First-principles data

## Ti3B4 in Immm, (101) surface, ending in Ti over B and B
r2SCAN meta-GGA results
work function φ: 3.77 eV

## monoclinic Ca₃Al₂P₄ in C2/c, (110) surface, AlP-terminated, with Ca beneath
r2SCAN meta-GGA results
surface relaxation Δz of the outer Al atoms (relative to the slab center, outward positive): -0.41 Å
surface relaxation Δz of the outer P atoms (relative to the slab center, outward positive): 0.15 Å

## α-quartz germanium oxide, Br hopping between interstitial positions, singly positive
r2SCAN meta-GGA results
energy barrier for migration along [0 0 1]: 1.00 eV
upper limit of the migration energy for three-dimensional diffusion: 1.57 eV

## A15 Mo3Ge in Pm-3n, (110) surface, ending in Ge over Mo
r2SCAN meta-GGA results
work function φ: 4.64 eV

## CaB4O7 in Pmn21, Dy on Ca's site
r2SCAN with HSE06 band edges results
number of unpaired electrons outside 4f shells in charge state +1: 0.00
number of unpaired electrons outside 4f shells in charge state -1: 0.00
number of unpaired electrons outside 4f shells in charge state -2: 1

## YBiO4 in C2/c, (110) surface, ending in O over Y, from the bulk band edges
r2SCAN meta-GGA results
VBM depth below vacuum: 5.80 eV

## monoclinic CuWO₃F₂ in P2₁/m, neutral O monovacancy (V_O), Wyck. 4f, frac. coords [0.12, 0.11, 0.31], O-rich regime
r2SCAN meta-GGA results
remark: ends as F on O's site beside a vacancy of F
formation energy: 3.15 eV

## rhombohedral Y₂Rh₃Ge in R3̄m, (011̄2) surface, RhGe-terminated, with Y beneath and, on the other side, Y-terminated, with 2 Rh beneath
r2SCAN meta-GGA results
surface energy γ̄ (mean of top and bottom surfaces): 1.56 J/m^2
mean direction-averaged surface stress (tensile positive): 2.4 N/m